Calculated properties

Calculations on the band of the O-H stretch of OH bonded to two Hf (the highest in wavenumber of 3 such; one mode per cell) on a-HfO2 terminated by OH at an areal density of 6.7 nm⁻² (cell area 1.2 nm²) with r2SCAN+rVV10 (remark: such values missed their lab check in r2SCAN+rVV10; one small patch, and a learned potential made the glass) yield a harmonic wavenumber of 3855 cm-1, an anharmonic wavenumber (Morse estimate) of 3668 cm-1 and a harmonic wavenumber with D in place of H of 2807 cm-1.
With HSE06-D3(BJ)//r2SCAN+rVV10, we obtain for the reaction Al(acac)2* + Hacac(g) → Al(acac)3* + H* (on O) at a top Al atom (originally bonded to 3 O) on unmodified α-Al2O3(0001) surface (1.37 nm² surface cell) (remark: not checked against measurements; a state may be metastable; crowded by its periodic images) a reaction energy of the ligand's uptake of -2.00 eV.
Calculations on the surface reaction SiI3N(C(CH3)(NCH3))(CH3)(ads) → Me-amd(ads) + SiI3(ads) on NiSi(111) (Ni/Si termination) (Me-amd: N,N'-dimethylacetamidinate) with RPBE//rev-vdW-DF2 (remark: a lower path, on which other bonds change too, may exist; only an estimate, as no saddle converged) yield an energy of the transition state relative to the gas-phase reactant of 1.75 eV.
Calculations on the reaction [C8H10N]* + Ru(EtCp)2 → EtCp* + [C8H10N]Ru(EtCp)* (Ru(EtCp)2 = bis(ethylcyclopentadienyl)ruthenium) at a full inhibitor layer of N,N-dimethylaniline (bound by PhNMe2 → C8H10N* + ½ H2; 2.2 per nm²), less one molecule per cell, on bare TiN(100) (1.78 nm² cell, gas at 10 Pa) with transition-state theory on rev-vdW-DF2//r2SCAN+rVV10 (remark: not checked against measurements; from a constrained structure, not a true saddle; its electronic state is in doubt; with estimated vibrations) yield a log10 of the rate constant of the reaction from the adsorbed state in s⁻¹ (250 °C) of -39.0.
With transition-state theory on r2SCAN+rVV10, we obtain for the reaction Al-N + NH3 → Al-NH2 + H-N of one molecule with one Al-N bond in vitreous AlN (one typical site with d(Al–N) = 1.84 Å, CN(attacked Al) = 4 N, CN(leaving N) = 4 Al, ∠Al–N–Al = 85°, 126° and 129° to this bond) (remark: not checked against measurements; a learned potential made the glass; other bonds change too; the search is unsure in glasses with a metal; the attacked bond doesn't fully break; includes a lasting rearrangement of the glass; no tunnelling or back reaction) a log10 of the rate per bond in s⁻¹ (in equilibrium with the gas at 1 bar, 400 °C) of -17.9 and a log10 of the rate per bond in s⁻¹ (in equilibrium with the gas at 1 bar, 900 °C) of -8.3.
Calculations on an oxygen dopant on a selenium site in cristobalite-like germanium(IV) selenide (I-42d) (under the most favourable growth conditions for the dopant, Δμ_O = -2.82 eV and Δμ_Se = -0.42 eV relative to the elemental phases) with r2SCAN+rVV10 with HSE06 band edges (remark: not checked against measurements) yield a formation energy with Fermi level at valence band top (charge 0) of 0.75 eV, a formation energy with Fermi level at valence band top (charge -1) of 3.33 eV, a formation energy with Fermi level at valence band top (charge -2) of 4.89 eV and a formation energy with Fermi level in mid gap of 0.75 eV.
With DFT (r2SCAN), we obtain for slip by 1/6[11-2] on (111) in C (Fd-3m) (in the glide set, under 2% compressive biaxial strain in the plane) a slip vector length of 1.424 Å.
With r2SCAN+rVV10, we obtain for the polar o-phase of Hf0.5Zr0.5O2 (Pca2_1) with Sn substituting 6.25% of the cations and 1.56% of the O sites left vacant without charge compensation (stress-free, single Hf15Zr15Sn2O63 special quasirandom structure, lowest-barrier path found without constraints for polarization reversal in 32 formula units) (remark: the saddle is unconfirmed) a volume per cation site (at the transition state) of 36.05 Å³ and a computed band gap (at the transition state) of 3.65 eV.
With rev-vdW-DF2, we obtain for a 180°-twisted PtS2 bilayer with AbC AcB stacking (-4% in-plane biaxial strain, sites labeled bottom to top, uppercase for anions and lowercase for cations) (remark: not checked against measurements) an electrostatic potential step (vacuum above minus below) of 91.0 mV, an interlayer shear mode of rigid layers of 18.3 cm-1, an interlayer breathing mode of rigid layers of 27.7 cm-1 and a mean electrostatic potential at the upper layer's atoms minus the lower's of 83.1 mV.
With transition-state theory on optB88-vdW//r2SCAN+rVV10, we obtain for the reaction HfCp(NMe2)3 → C11H22HfN3* + H* (by C-H scission; HfCp(NMe2)3 = (cyclopentadienyl)tris(dimethylamido)hafnium) at a full inhibitor layer of 1,3-dimethylimidazol-2-ylidene (bound by IMe → C5H7N2* + ½ H2; 3.4 per nm²), less one molecule per cell, on clean copper (111) surface (cell footprint 1.48 nm², gas pressure set to 10 Pa) (remark: not checked against measurements; a higher saddle may lie on the way; an unconfirmed saddle; the inhibitors move aside, over an unknown barrier; with estimated vibrations) a Arrhenius activation energy of the reaction from the adsorbed state (250 °C) of 1.69 eV, a log10 of the rate constant of the reaction from the adsorbed state in s⁻¹ (250 °C) of -3.5 and a log10 of the reaction probability per collision (250 °C) of -13.0.
With HISS, we obtain for Te on O's site in monoclinic ZrO2 (P21/c) (on the O site with 4 Zr neighbours at a mean 2.21 Å, net spin 1 μB at charge +5 and 0 μB at charge +4, in a metastable form at charge +5) (remark: it has rearranged away from the named sites; one charge is never the lowest (negative U); an unsure charge correction; such values missed their lab check) a vertical emission energy if radiative (electron capture at charge +5) of 3.67 eV and a vertical photoionization energy (electron release from charge +4) of 5.87 eV.
Calculations on Rh on Ru's site in Ru (P63/mmc) with PBEsol + defect scattering theory yield a residual resistivity in the dilute limit (averaged over directions) of 0.481 μΩ cm per at.%.